Relaxed structures from a DFT study of the reaction O-Ni(C5H5)* + HCOOH → O-Ni(O2CH)* + CpH (co-reactant's ligand exchange; following O-H* + NiCp2 → O-Ni(C5H5)* + CpH; the grafted Ni is bonded to one O of the surface) on α-cristobalite SiO2(101) with 4.9 single silanols per nm²

They can include metastable forms and reference structures, such as a clean host or a free molecule. Learned potentials proposed many of the starting structures, and made any amorphous part.

A slab (C6H22NiO66Si32), relaxed in r2SCAN+rVV10 with the first 40 atoms held:
127
Lattice="12.8567 0 0 -2.0524 12.6918 0 0 0 25" pbc="T T F"
H 7.08 2.814 6
H 3.353 5.987 6
H -0.375 9.16 6
H 8.755 12.333 6
H 1.73 0.184 6.474
H 10.859 3.357 6.474
H 7.132 6.53 6.474
H 3.405 9.703 6.474
O 5.86 1.102 7.332
O 2.133 4.275 7.332
O 11.262 7.448 7.332
O 7.535 10.621 7.332
Si 6.589 2.542 7.355
Si 2.862 5.715 7.355
Si -0.866 8.888 7.355
Si 8.264 12.061 7.355
Si 2.254 0.294 7.843
O 9.266 0.518 7.774
Si 11.383 3.467 7.843
O 5.539 3.691 7.774
Si 7.656 6.64 7.843
O 1.812 6.864 7.774
Si 3.929 9.813 7.843
O 10.942 10.037 7.774
O 0 2.816 7.898
O 9.129 5.989 7.898
O 5.402 9.162 7.898
O 1.675 12.335 7.898
Si 5.232 0.017 8.345
O 2.383 1.84 8.29
Si 1.505 3.19 8.345
O 11.512 5.013 8.29
Si 10.634 6.363 8.345
O 7.785 8.186 8.29
Si 6.907 9.536 8.345
O 4.058 11.358 8.29
O 7.806 2.577 8.414
O 4.078 5.75 8.414
O 0.351 8.923 8.414
O 9.48 12.096 8.414
Si 9.104 1.714 8.852
O 10.403 2.677 8.865
Si 5.378 4.896 8.853
O 6.685 5.845 8.866
Si 1.649 8.065 8.851
O 2.954 9.016 8.864
Si 10.783 11.239 8.855
O -0.777 12.2 8.861
O 5.25 0.678 9.811
O 1.529 3.83 9.826
O 10.615 6.983 9.837
O 6.945 10.183 9.815
O 8.911 1.109 10.336
O 1.428 7.486 10.343
O 5.188 4.369 10.373
O 10.635 10.67 10.361
O 0.004 2.223 11.236
O 5.478 8.546 11.246
O 1.744 11.712 11.234
Si 4.593 0.432 11.259
Si 0.838 3.61 11.262
Si 9.984 6.831 11.31
Si 6.254 9.973 11.251
O 9.177 5.422 11.404
O 5.222 11.177 11.526
O 3.578 1.652 11.585
O -0.148 4.845 11.587
O 8.992 8.058 11.63
Si 9.357 1.319 11.877
Si 5.629 4.584 11.914
Si 1.935 7.706 11.865
Si -1.757 10.926 11.896
O 10.841 0.747 12.147
O 3.408 7.081 12.058
O 9.458 2.906 12.195
O 7.089 3.938 12.189
O 2.069 9.272 12.222
O -0.293 10.324 12.204
O -1.653 12.504 12.225
O 5.76 6.135 12.348
O 5.751 0.453 12.375
Si 12.381 1.158 12.367
O 1.986 3.588 12.407
Si 8.647 4.276 12.401
O 11.179 6.848 12.395
Si 4.928 7.525 12.382
O 7.413 10.012 12.378
Si 1.272 10.668 12.39
Si 3.327 2.75 12.746
Si -0.377 5.955 12.747
O 8.31 0.555 12.835
O 0.908 6.932 12.85
Si 8.753 9.194 12.773
O 10.025 10.186 12.848
Si 4.986 12.214 12.767
O 4.577 3.782 12.851
O -0.256 1.833 13.838
O 5.15 8.203 13.845
O 1.595 11.319 13.845
O 8.821 4.738 13.976
H 4.941 9.147 13.953
O -0.751 5.213 14.149
H 2.535 11.302 14.1
O 4.693 11.39 14.098
H 0.639 1.759 14.194
O 3.033 2.027 14.174
H 9.693 5.075 14.232
O 8.558 8.537 14.242
H -0.394 4.329 14.289
H 3.485 1.195 14.357
H 7.672 8.209 14.428
H 6.171 3.028 14.691
H 8.3 3.428 14.948
C 6.814 2.237 15.095
O 6.346 1.128 15.324
O 8.065 2.531 15.312
H 7.725 10.708 15.546
Ni 5.238 12.148 15.752
C 7.04 11.12 16.271
H 5.552 9.455 16.524
H 9.862 0.483 16.609
C 5.874 10.45 16.793
C 7.087 12.406 16.829
C 5.225 11.316 17.703
C 5.937 12.549 17.674
H 7.717 0.752 18.215
H 4.33 11.105 18.266

A slab (C6H22NiO66Si32, net moment 2 μB), relaxed in r2SCAN+rVV10 with the first 40 atoms held:
127
Lattice="12.8567 0 0 -2.0524 12.6918 0 0 0 25" pbc="T T F"
H 7.08 2.814 6
H 3.353 5.987 6
H -0.375 9.16 6
H 8.755 12.333 6
H 1.73 0.184 6.474
H 10.859 3.357 6.474
H 7.132 6.53 6.474
H 3.405 9.703 6.474
O 5.86 1.102 7.332
O 2.133 4.275 7.332
O 11.262 7.448 7.332
O 7.535 10.621 7.332
Si 6.589 2.542 7.355
Si 2.862 5.715 7.355
Si -0.866 8.888 7.355
Si 8.264 12.061 7.355
Si 2.254 0.294 7.843
O 9.266 0.518 7.774
Si 11.383 3.467 7.843
O 5.539 3.691 7.774
Si 7.656 6.64 7.843
O 1.812 6.864 7.774
Si 3.929 9.813 7.843
O 10.942 10.037 7.774
O 0 2.816 7.898
O 9.129 5.989 7.898
O 5.402 9.162 7.898
O 1.675 12.335 7.898
Si 5.232 0.017 8.345
O 2.383 1.84 8.29
Si 1.505 3.19 8.345
O 11.512 5.013 8.29
Si 10.634 6.363 8.345
O 7.785 8.186 8.29
Si 6.907 9.536 8.345
O 4.058 11.358 8.29
O 7.806 2.577 8.414
O 4.078 5.75 8.414
O 0.351 8.923 8.414
O 9.48 12.096 8.414
Si 9.104 1.714 8.852
O 10.403 2.677 8.864
Si 5.378 4.896 8.853
O 6.685 5.845 8.865
Si 1.649 8.065 8.851
O 2.953 9.016 8.864
Si 10.783 11.239 8.855
O -0.776 12.199 8.861
O 5.248 0.675 9.814
O 1.528 3.831 9.826
O 10.615 6.986 9.836
O 6.946 10.182 9.815
O 8.913 1.109 10.336
O 1.432 7.483 10.342
O 5.189 4.366 10.371
O 10.631 10.67 10.36
O 0.002 2.226 11.238
O 1.734 11.718 11.237
Si 4.588 0.435 11.261
Si 0.836 3.613 11.262
Si 9.981 6.835 11.308
O 5.467 8.558 11.251
Si 6.251 9.981 11.25
O 9.173 5.428 11.398
O 5.226 11.193 11.517
O 3.579 1.66 11.587
O -0.15 4.849 11.585
O 8.99 8.063 11.627
Si 9.358 1.326 11.877
Si 5.631 4.586 11.911
Si 1.935 7.707 11.866
Si -1.763 10.926 11.895
O 3.408 7.085 12.07
O 10.839 0.751 12.152
O 9.462 2.914 12.188
O 7.09 3.94 12.189
O 2.066 9.276 12.215
O -0.3 10.321 12.202
O -1.655 12.505 12.222
O 5.764 6.14 12.334
O 5.742 0.451 12.383
Si 12.381 1.16 12.368
O 1.984 3.594 12.406
Si 8.648 4.282 12.398
O 11.175 6.851 12.394
Si 4.93 7.528 12.384
O 7.409 10.016 12.378
Si 1.263 10.668 12.388
Si 3.327 2.759 12.746
Si -0.38 5.959 12.745
O 8.306 0.568 12.836
O 4.577 3.79 12.85
O 0.904 6.936 12.849
Si 8.748 9.197 12.772
O 10.019 10.19 12.849
Si 4.986 12.222 12.764
O -0.252 1.831 13.84
O 1.582 11.31 13.848
O 5.167 8.191 13.851
O 8.829 4.745 13.972
H 4.968 9.136 13.969
O -0.753 5.216 14.147
H 2.522 11.299 14.099
O 4.717 11.396 14.097
H 0.645 1.76 14.192
O 3.028 2.042 14.175
H 9.702 5.081 14.224
O 8.552 8.535 14.239
H -0.393 4.334 14.29
H 3.511 1.234 14.384
H 7.665 8.205 14.42
H 6.198 3.042 14.715
H 8.323 3.42 14.951
C 6.829 2.243 15.125
O 8.09 2.528 15.321
O 6.357 1.146 15.38
H 7.776 10.575 15.698
Ni 5.276 12.054 15.792
C 7.075 10.999 16.402
H 9.855 0.411 16.621
H 5.641 9.329 16.742
C 5.95 10.343 16.949
C 7.083 12.343 16.881
C 5.255 11.277 17.777
C 5.973 12.502 17.754
H 7.744 0.718 18.265
H 4.348 11.083 18.329

A slab (C6H22NiO66Si32, net moment 2 μB), relaxed in r2SCAN+rVV10 with the first 40 atoms held:
127
Lattice="12.8567 0 0 -2.0524 12.6918 0 0 0 25" pbc="T T F"
H 7.08 2.814 6
H 3.353 5.987 6
H -0.375 9.16 6
H 8.755 12.333 6
H 1.73 0.184 6.474
H 10.859 3.357 6.474
H 7.132 6.53 6.474
H 3.405 9.703 6.474
O 5.86 1.102 7.332
O 2.133 4.275 7.332
O 11.262 7.448 7.332
O 7.535 10.621 7.332
Si 6.589 2.542 7.355
Si 2.862 5.715 7.355
Si -0.866 8.888 7.355
Si 8.264 12.061 7.355
Si 2.254 0.294 7.843
O 9.266 0.518 7.774
Si 11.383 3.467 7.843
O 5.539 3.691 7.774
Si 7.656 6.64 7.843
O 1.812 6.864 7.774
Si 3.929 9.813 7.843
O 10.942 10.037 7.774
O 0 2.816 7.898
O 9.129 5.989 7.898
O 5.402 9.162 7.898
O 1.675 12.335 7.898
Si 5.232 0.017 8.345
O 2.383 1.84 8.29
Si 1.505 3.19 8.345
O 11.512 5.013 8.29
Si 10.634 6.363 8.345
O 7.785 8.186 8.29
Si 6.907 9.536 8.345
O 4.058 11.358 8.29
O 7.806 2.577 8.414
O 4.078 5.75 8.414
O 0.351 8.923 8.414
O 9.48 12.096 8.414
Si 5.378 4.891 8.849
Si 9.104 1.718 8.859
O 10.407 2.674 8.863
O 6.678 5.85 8.864
Si 1.652 8.064 8.852
O 2.953 9.02 8.864
Si 10.784 11.239 8.858
O -0.777 12.199 8.862
O 5.229 0.696 9.799
O 1.511 3.833 9.825
O 10.656 7.009 9.82
O 6.901 10.182 9.824
O 5.192 4.308 10.344
O 1.472 7.473 10.347
O 8.913 1.159 10.364
O 10.634 10.671 10.367
Si 4.547 0.498 11.24
O 9.136 5.401 11.24
Si 9.948 6.803 11.248
O -0.013 2.238 11.258
Si 0.809 3.634 11.259
O 5.401 8.62 11.302
Si 6.211 10.03 11.273
O 1.696 11.778 11.251
O 3.527 1.719 11.541
O 8.951 8.04 11.538
O -0.184 4.872 11.563
O 5.232 11.268 11.572
Si 9.336 1.396 11.913
Si 5.63 4.567 11.881
Si 1.9 7.745 11.886
Si 11.061 10.926 11.914
O 10.806 0.795 12.207
O 9.468 2.975 12.249
O 7.094 3.975 12.194
O 5.748 6.15 12.183
O 3.363 7.139 12.211
O 2.022 9.322 12.174
O 5.714 0.564 12.342
O -0.325 10.367 12.264
O -1.726 12.501 12.251
Si 12.355 1.185 12.398
O 1.953 3.652 12.406
Si 8.646 4.353 12.385
O 11.089 6.822 12.396
Si 4.917 7.513 12.375
O 7.392 10.014 12.385
Si 1.246 10.719 12.401
Si 3.296 2.803 12.723
Si -0.43 5.973 12.729
Si 8.712 9.139 12.705
O 4.549 3.823 12.827
O 0.822 6.991 12.83
O 9.981 10.135 12.835
Si 4.936 12.336 12.782
O 8.277 0.645 12.872
O 8.906 5.044 13.843
O -0.242 1.857 13.862
O 5.177 8.094 13.892
O 1.624 11.345 13.856
H 2.59 11.431 14.02
O 2.971 2.049 14.13
O -0.772 5.224 14.136
H 6.095 8.293 14.129
O 8.359 8.362 14.099
O 4.502 11.587 14.114
H 0.67 1.81 14.181
H 9.823 5.016 14.153
H 8.692 7.462 14.199
H 3.422 1.217 14.31
H -0.38 4.357 14.289
H 8.037 11.608 14.628
H 3.894 8.659 14.83
O 2.979 8.683 15.226
C 7.514 11.611 15.573
Ni 5.375 11.274 15.742
H 8.943 1.043 15.766
C 2.8 9.64 16.09
C 8.964 0.045 16.176
H 7.577 9.467 16.201
C 7.244 10.474 16.396
H 1.787 9.629 16.502
O 3.62 10.469 16.455
C 6.273 12.31 17.38
C 6.503 10.918 17.524
H 7.765 0.244 18.057
H 6.124 10.293 18.318

A slab (C6H22NiO66Si32), relaxed in r2SCAN+rVV10 with the first 40 atoms held:
127
Lattice="12.8567 0 0 -2.0524 12.6918 0 0 0 25" pbc="T T F"
H 7.08 2.814 6
H 3.353 5.987 6
H -0.375 9.16 6
H 8.755 12.333 6
H 1.73 0.184 6.474
H 10.859 3.357 6.474
H 7.132 6.53 6.474
H 3.405 9.703 6.474
O 5.86 1.102 7.332
O 2.133 4.275 7.332
O 11.262 7.448 7.332
O 7.535 10.621 7.332
Si 6.589 2.542 7.355
Si 2.862 5.715 7.355
Si -0.866 8.888 7.355
Si 8.264 12.061 7.355
Si 2.254 0.294 7.843
O 9.266 0.518 7.774
Si 11.383 3.467 7.843
O 5.539 3.691 7.774
Si 7.656 6.64 7.843
O 1.812 6.864 7.774
Si 3.929 9.813 7.843
O 10.942 10.037 7.774
O 0 2.816 7.898
O 9.129 5.989 7.898
O 5.402 9.162 7.898
O 1.675 12.335 7.898
Si 5.232 0.017 8.345
O 2.383 1.84 8.29
Si 1.505 3.19 8.345
O 11.512 5.013 8.29
Si 10.634 6.363 8.345
O 7.785 8.186 8.29
Si 6.907 9.536 8.345
O 4.058 11.358 8.29
O 7.806 2.577 8.414
O 4.078 5.75 8.414
O 0.351 8.923 8.414
O 9.48 12.096 8.414
Si 9.1 1.716 8.855
O 10.407 2.669 8.865
Si 5.38 4.897 8.854
O 6.684 5.847 8.864
Si 1.646 8.066 8.853
O 2.954 9.014 8.865
Si 10.782 11.241 8.853
O -0.775 12.199 8.863
O 5.268 0.667 9.814
O 1.539 3.791 9.847
O 10.632 6.987 9.833
O 6.965 10.157 9.826
O 8.868 1.139 10.345
O 1.401 7.508 10.348
O 5.188 4.373 10.372
O 10.619 10.691 10.365
Si 4.607 0.368 11.246
O -0.013 2.169 11.231
O 5.471 8.514 11.24
O 1.769 11.642 11.188
Si 0.845 3.542 11.278
O 9.213 5.328 11.305
Si 9.987 6.754 11.291
Si 6.272 9.926 11.26
O 5.255 11.147 11.517
O 3.561 1.563 11.577
O -0.124 4.782 11.617
O 8.975 7.963 11.638
Si 9.322 1.314 11.888
Si 5.643 4.578 11.914
Si 1.916 7.687 11.873
Si 11.075 10.907 11.904
O 3.387 7.053 12.015
O 10.801 0.691 12.088
O 7.103 3.946 12.167
O -0.307 10.318 12.182
O 9.453 2.878 12.281
O 2.046 9.245 12.289
O -1.689 12.476 12.305
O 5.743 0.385 12.382
Si 12.323 1.124 12.358
O 1.977 3.457 12.443
Si 8.66 4.278 12.417
O 5.737 6.124 12.373
O 11.174 6.773 12.389
Si 4.896 7.509 12.381
O 7.42 9.924 12.402
Si 1.257 10.65 12.372
Si 3.37 2.688 12.713
O 4.57 3.754 12.813
Si -0.375 5.904 12.761
Si 8.767 9.103 12.779
O 10.01 10.136 12.835
Si 4.992 12.163 12.765
O 8.296 0.523 12.852
O 0.896 6.898 12.852
O 12.463 1.844 13.824
O 5.043 8.2 13.838
O 1.545 11.396 13.8
O 8.846 4.907 13.905
H 4.883 9.156 13.932
H 3.354 0.953 14.137
O 4.695 11.305 14.075
H 2.473 11.357 14.093
O 3.296 1.923 14.18
H -0.454 4.24 14.247
H 9.751 5.084 14.192
O -0.716 5.164 14.171
H 0.372 1.594 14.347
O 8.658 8.452 14.256
H 8.107 7.67 14.352
H 8.06 11.577 14.92
H 4.488 2.428 15.226
O 6.014 0.7 15.619
Ni 5.328 11.985 15.716
O 5.257 2.792 15.758
H 6.627 9.498 15.825
C 7.429 11.589 15.796
C 6.153 1.877 15.949
C 6.65 10.478 16.279
H 7.055 2.252 16.442
H 9.607 0.999 16.494
C 9.207 0.004 16.612
C 5.933 10.892 17.427
C 6.19 12.279 17.595
H 5.269 10.286 18.023
H 7.807 0.218 18.356

A slab (C6H22NiO66Si32, net moment 2 μB), relaxed in r2SCAN+rVV10 with the first 40 atoms held:
127
Lattice="12.8567 0 0 -2.0524 12.6918 0 0 0 25" pbc="T T F"
H 7.08 2.814 6
H 3.353 5.987 6
H -0.375 9.16 6
H 8.755 12.333 6
H 1.73 0.184 6.474
H 10.859 3.357 6.474
H 7.132 6.53 6.474
H 3.405 9.703 6.474
O 5.86 1.102 7.332
O 2.133 4.275 7.332
O 11.262 7.448 7.332
O 7.535 10.621 7.332
Si 6.589 2.542 7.355
Si 2.862 5.715 7.355
Si -0.866 8.888 7.355
Si 8.264 12.061 7.355
Si 2.254 0.294 7.843
O 9.266 0.518 7.774
Si 11.383 3.467 7.843
O 5.539 3.691 7.774
Si 7.656 6.64 7.843
O 1.812 6.864 7.774
Si 3.929 9.813 7.843
O 10.942 10.037 7.774
O 0 2.816 7.898
O 9.129 5.989 7.898
O 5.402 9.162 7.898
O 1.675 12.335 7.898
Si 5.232 0.017 8.345
O 2.383 1.84 8.29
Si 1.505 3.19 8.345
O 11.512 5.013 8.29
Si 10.634 6.363 8.345
O 7.785 8.186 8.29
Si 6.907 9.536 8.345
O 4.058 11.358 8.29
O 7.806 2.577 8.414
O 4.078 5.75 8.414
O 0.351 8.923 8.414
O 9.48 12.096 8.414
Si 9.109 1.723 8.844
O 10.409 2.679 8.863
Si 5.377 4.891 8.855
O 6.679 5.848 8.863
Si 1.648 8.065 8.856
O 2.954 9.017 8.864
Si 10.776 11.237 8.85
O -0.774 12.188 8.866
O 5.27 0.625 9.84
O 1.538 3.835 9.822
O 10.679 7.014 9.816
O 6.901 10.153 9.841
O 8.943 1.154 10.344
O 5.193 4.304 10.35
O 10.526 10.673 10.342
O 1.439 7.504 10.357
O 0.134 2.129 11.228
O 9.184 5.357 11.19
Si 9.993 6.758 11.244
Si 4.606 0.37 11.286
Si 0.888 3.564 11.267
O 5.468 8.529 11.332
Si 6.27 9.934 11.311
O 1.755 11.656 11.263
O 3.592 1.588 11.604
O -0.156 4.746 11.614
O 8.98 7.968 11.572
O 5.292 11.167 11.676
Si 9.44 1.402 11.861
Si 5.671 4.51 11.885
Si 1.918 7.681 11.896
Si 11.058 10.84 11.861
O -0.333 10.192 11.984
O 10.898 0.768 12.128
O 7.153 3.912 12.124
O 3.388 7.053 12.094
O 9.568 2.969 12.227
Si 8.693 4.322 12.342
O 5.776 6.076 12.256
O 2.029 9.235 12.324
O -1.659 12.397 12.277
O 5.753 0.388 12.43
Si 12.456 1.106 12.371
O 2.052 3.589 12.39
O 11.141 6.744 12.382
Si 4.92 7.44 12.409
O 7.454 9.94 12.415
Si 1.18 10.61 12.369
Si -0.396 5.881 12.747
O 8.372 0.67 12.819
Si 3.364 2.711 12.751
O 4.637 3.706 12.838
O 0.873 6.875 12.837
Si 8.766 9.057 12.751
O 10.033 10.061 12.845
Si 5.086 12.324 12.793
O -0.181 1.799 13.83
O 8.921 5.026 13.799
O 1.265 11.331 13.816
O 5.027 8.025 13.915
H 9.83 4.996 14.131
H 0.717 1.746 14.187
O 3.015 1.978 14.163
O -0.765 5.165 14.164
H 8.691 7.352 14.199
O 8.478 8.293 14.158
H 3.339 1.077 14.28
H -0.395 4.29 14.327
H 5.898 8.157 14.306
O 4.995 11.718 14.295
H 8.711 11.93 14.285
H 1.802 10.885 14.5
H 4.144 11.198 14.66
C 8.296 11.952 15.28
H 9.353 1.25 15.361
O 3.238 10.398 15.351
Ni 6.324 11.271 15.725
C 9.614 0.325 15.851
C 3.922 9.683 16.132
H 8.833 9.936 16.091
C 8.363 10.895 16.243
O 5.138 9.846 16.398
H 3.412 8.848 16.633
C 7.153 12.618 17.158
C 7.678 11.32 17.406
H 8.607 0.511 17.84
H 7.504 10.725 18.289

A slab (CH16NiO66Si32), relaxed in r2SCAN+rVV10 with the first 40 atoms held:
116
Lattice="12.8567 0 0 -2.0524 12.6918 0 0 0 25" pbc="T T F"
H 7.08 2.814 6
H 3.353 5.987 6
H -0.375 9.16 6
H 8.755 12.333 6
H 1.73 0.184 6.474
H 10.859 3.357 6.474
H 7.132 6.53 6.474
H 3.405 9.703 6.474
O 5.86 1.102 7.332
O 2.133 4.275 7.332
O 11.262 7.448 7.332
O 7.535 10.621 7.332
Si 6.589 2.542 7.355
Si 2.862 5.715 7.355
Si -0.866 8.888 7.355
Si 8.264 12.061 7.355
Si 2.254 0.294 7.843
O 9.266 0.518 7.774
Si 11.383 3.467 7.843
O 5.539 3.691 7.774
Si 7.656 6.64 7.843
O 1.812 6.864 7.774
Si 3.929 9.813 7.843
O 10.942 10.037 7.774
O 0 2.816 7.898
O 9.129 5.989 7.898
O 5.402 9.162 7.898
O 1.675 12.335 7.898
Si 5.232 0.017 8.345
O 2.383 1.84 8.29
Si 1.505 3.19 8.345
O 11.512 5.013 8.29
Si 10.634 6.363 8.345
O 7.785 8.186 8.29
Si 6.907 9.536 8.345
O 4.058 11.358 8.29
O 7.806 2.577 8.414
O 4.078 5.75 8.414
O 0.351 8.923 8.414
O 9.48 12.096 8.414
Si 1.639 8.067 8.838
Si 10.785 11.241 8.849
Si 9.102 1.713 8.864
O 10.406 2.67 8.864
Si 5.378 4.898 8.865
O 6.684 5.845 8.863
O 2.957 9.004 8.872
O -0.774 12.2 8.861
O 5.252 0.64 9.831
O 1.54 3.829 9.822
O 10.638 6.977 9.836
O 7.011 10.138 9.836
O 1.299 7.511 10.316
O 10.649 10.66 10.348
O 8.898 1.126 10.356
O 5.177 4.429 10.404
O 0.068 2.124 11.179
Si 0.857 3.535 11.249
O 5.547 8.421 11.168
O 1.816 11.6 11.248
Si 4.632 0.346 11.288
O 9.258 5.277 11.305
Si 10.007 6.714 11.297
Si 6.314 9.86 11.257
O 5.273 11.05 11.531
O -0.17 4.728 11.598
O 8.987 7.915 11.65
O 3.602 1.537 11.654
O 3.346 6.986 11.806
Si 1.859 7.62 11.814
Si 9.352 1.273 11.91
Si -1.743 10.879 11.884
Si 5.621 4.574 11.961
O 10.86 0.722 12.105
O 7.101 4 12.171
Si 4.813 7.47 12.239
O -0.274 10.264 12.178
Si 12.4 1.113 12.343
O 9.403 2.833 12.325
O 2.072 9.157 12.31
O -1.643 12.444 12.266
O 5.8 0.338 12.395
O 2.011 3.525 12.381
Si 8.667 4.264 12.438
O 11.196 6.749 12.394
Si 1.285 10.592 12.407
O 5.66 6.129 12.487
O 7.403 9.8 12.46
O 8.365 0.396 12.842
Si 3.338 2.686 12.767
Si -0.384 5.835 12.76
O 0.914 6.81 12.834
Si 8.819 9.054 12.797
O 10.03 10.115 12.793
Si 5.025 12.088 12.776
O 4.584 3.714 12.85
H 3.701 8.888 13.461
O 4.559 8.439 13.599
O -0.242 1.848 13.786
O 8.855 4.919 13.907
O 1.596 11.239 13.864
O 4.636 11.23 14.066
H 2.541 11.283 14.104
H 0.647 1.774 14.16
O 2.977 2.004 14.2
O -0.71 5.105 14.171
H 9.753 5.057 14.231
H -0.466 4.175 14.256
O 8.82 8.435 14.284
H 3.418 1.181 14.432
H 8.114 7.842 14.562
Ni 5.536 9.749 14.716
O 6.466 8.447 15.781
O 6.645 10.586 16.036
C 6.989 9.429 16.399
H 7.706 9.273 17.21

A slab (CH16NiO66Si32, net moment 2 μB), relaxed in r2SCAN+rVV10 with the first 40 atoms held:
116
Lattice="12.8567 0 0 -2.0524 12.6918 0 0 0 25" pbc="T T F"
H 7.08 2.814 6
H 3.353 5.987 6
H -0.375 9.16 6
H 8.755 12.333 6
H 1.73 0.184 6.474
H 10.859 3.357 6.474
H 7.132 6.53 6.474
H 3.405 9.703 6.474
O 5.86 1.102 7.332
O 2.133 4.275 7.332
O 11.262 7.448 7.332
O 7.535 10.621 7.332
Si 6.589 2.542 7.355
Si 2.862 5.715 7.355
Si -0.866 8.888 7.355
Si 8.264 12.061 7.355
Si 2.254 0.294 7.843
O 9.266 0.518 7.774
Si 11.383 3.467 7.843
O 5.539 3.691 7.774
Si 7.656 6.64 7.843
O 1.812 6.864 7.774
Si 3.929 9.813 7.843
O 10.942 10.037 7.774
O 0 2.816 7.898
O 9.129 5.989 7.898
O 5.402 9.162 7.898
O 1.675 12.335 7.898
Si 5.232 0.017 8.345
O 2.383 1.84 8.29
Si 1.505 3.19 8.345
O 11.512 5.013 8.29
Si 10.634 6.363 8.345
O 7.785 8.186 8.29
Si 6.907 9.536 8.345
O 4.058 11.358 8.29
O 7.806 2.577 8.414
O 4.078 5.75 8.414
O 0.351 8.923 8.414
O 9.48 12.096 8.414
Si 1.647 8.063 8.849
Si 10.785 11.242 8.85
Si 9.105 1.719 8.857
O 10.405 2.676 8.86
Si 5.376 4.893 8.851
O 6.677 5.85 8.865
O 2.955 9.014 8.864
O -0.775 12.201 8.859
O 5.229 0.662 9.82
O 1.514 3.849 9.816
O 10.628 6.994 9.827
O 6.99 10.092 9.867
O 8.913 1.142 10.348
O 1.431 7.476 10.338
O 5.155 4.351 10.356
O 10.631 10.682 10.354
O -0.05 2.273 11.216
Si 0.793 3.654 11.241
O 1.639 11.76 11.248
Si 4.531 0.457 11.256
O 9.073 5.47 11.324
Si 9.925 6.842 11.268
O 5.306 8.647 11.303
Si 6.209 9.998 11.265
O 5.328 11.322 11.431
O -0.19 4.897 11.548
O 8.976 8.136 11.509
O 3.547 1.704 11.559
Si 9.325 1.418 11.895
Si 5.594 4.576 11.897
Si 1.847 7.739 11.877
Si 11.029 10.985 11.896
O 10.795 0.819 12.193
O 9.441 3.002 12.177
O 7.05 3.962 12.163
O 3.311 7.109 12.165
O 1.979 9.313 12.183
O -1.708 12.563 12.203
O 5.694 6.16 12.264
O -0.386 10.367 12.274
O 5.679 0.449 12.387
Si 12.34 1.226 12.37
O 1.935 3.637 12.388
Si 8.595 4.357 12.414
O 11.081 6.84 12.397
Si 4.845 7.519 12.358
Si 1.188 10.705 12.403
O 7.254 9.868 12.56
Si 3.273 2.793 12.726
Si -0.456 5.97 12.737
Si 4.975 12.293 12.717
O 8.249 0.672 12.839
O 4.514 3.828 12.841
O 0.793 6.996 12.845
Si 8.75 9.138 12.758
O 9.874 10.294 12.792
O -0.249 1.916 13.824
O 5.133 8.227 13.842
O 8.748 4.91 13.921
O 1.553 11.328 13.86
O 4.716 11.339 13.96
H 0.661 1.871 14.147
O 2.933 2.046 14.132
O -0.756 5.206 14.136
O 8.758 8.25 14.088
H 2.497 11.284 14.09
H -0.526 4.272 14.207
H 9.599 5.257 14.21
H 3.371 1.209 14.32
Ni 6.055 10.088 14.385
H 5.257 7.623 14.583
H 8.21 8.433 14.869
O 7.357 11.29 15.44
O 7.052 9.177 15.926
C 7.577 10.318 16.188
H 8.221 10.418 17.07

A slab (CH16NiO66Si32), relaxed in r2SCAN+rVV10 with the first 40 atoms held:
116
Lattice="12.8567 0 0 -2.0524 12.6918 0 0 0 25" pbc="T T F"
H 7.08 2.814 6
H 3.353 5.987 6
H -0.375 9.16 6
H 8.755 12.333 6
H 1.73 0.184 6.474
H 10.859 3.357 6.474
H 7.132 6.53 6.474
H 3.405 9.703 6.474
O 5.86 1.102 7.332
O 2.133 4.275 7.332
O 11.262 7.448 7.332
O 7.535 10.621 7.332
Si 6.589 2.542 7.355
Si 2.862 5.715 7.355
Si -0.866 8.888 7.355
Si 8.264 12.061 7.355
Si 2.254 0.294 7.843
O 9.266 0.518 7.774
Si 11.383 3.467 7.843
O 5.539 3.691 7.774
Si 7.656 6.64 7.843
O 1.812 6.864 7.774
Si 3.929 9.813 7.843
O 10.942 10.037 7.774
O 0 2.816 7.898
O 9.129 5.989 7.898
O 5.402 9.162 7.898
O 1.675 12.335 7.898
Si 5.232 0.017 8.345
O 2.383 1.84 8.29
Si 1.505 3.19 8.345
O 11.512 5.013 8.29
Si 10.634 6.363 8.345
O 7.785 8.186 8.29
Si 6.907 9.536 8.345
O 4.058 11.358 8.29
O 7.806 2.577 8.414
O 4.078 5.75 8.414
O 0.351 8.923 8.414
O 9.48 12.096 8.414
Si 1.647 8.064 8.846
Si 10.784 11.241 8.85
Si 9.104 1.715 8.863
O 10.407 2.672 8.863
Si 5.376 4.894 8.859
O 6.682 5.845 8.864
O 2.95 9.02 8.867
O -0.772 12.197 8.864
O 5.219 0.675 9.82
O 1.528 3.855 9.808
O 10.624 6.992 9.833
O 6.982 10.159 9.821
O 1.41 7.488 10.335
O 8.915 1.138 10.362
O 5.169 4.359 10.372
O 10.646 10.674 10.359
O 0.074 2.18 11.207
Si 0.843 3.605 11.239
O 5.467 8.536 11.238
Si 4.621 0.458 11.295
O 9.225 5.346 11.331
Si 9.987 6.775 11.301
Si 6.285 9.938 11.252
O 1.817 11.703 11.324
O 5.284 11.178 11.485
O -0.184 4.801 11.575
O 8.983 7.991 11.646
O 3.576 1.624 11.684
Si 9.377 1.324 11.91
Si 5.652 4.565 11.909
Si 1.936 7.648 11.854
Si 11.086 10.912 11.896
O 3.411 7.036 12.006
O 10.875 0.756 12.133
O 7.113 3.928 12.118
O 2.071 9.221 12.246
O -0.289 10.314 12.214
O 9.463 2.89 12.29
O 5.771 6.123 12.33
O -1.642 12.478 12.268
O 5.816 0.485 12.374
Si 12.413 1.159 12.363
O 2.008 3.64 12.355
Si 8.656 4.283 12.425
O 11.184 6.816 12.391
Si 4.923 7.497 12.364
O 7.421 9.942 12.4
Si 1.28 10.603 12.36
Si -0.386 5.908 12.745
Si 5.028 12.19 12.731
Si 3.318 2.799 12.778
O 0.909 6.883 12.836
Si 8.769 9.129 12.792
O 10.034 10.142 12.834
O 8.37 0.484 12.861
O 4.603 3.772 12.862
O -0.21 1.873 13.812
O 5.083 8.163 13.833
O 8.782 4.898 13.917
H 4.903 9.11 13.947
O 1.61 11.219 13.897
O 4.579 11.302 13.99
H 0.708 1.9 14.121
O 2.858 2.182 14.209
H -0.468 4.241 14.238
H 9.662 5.115 14.244
O -0.708 5.171 14.156
O 8.655 8.5 14.273
H 7.859 8.004 14.482
H 0.838 11.337 14.463
H 3.394 1.619 14.784
Ni 3.157 12.027 14.883
O 4.026 0.365 16.026
O 6.182 0.323 16.221
C 5.082 0.758 16.636
H 5.017 1.448 17.483
